Task: estimate the SCAN+rVV10 result for GaAgAu₂ (P4/mmm, no. 123).
Answer: atomic volume 16.7 Å^3/atom

Task: estimate the rMS-RPBEl result for Mo2WB6 (R-3m).
Answer: atomic volume 8.8 Å^3/atom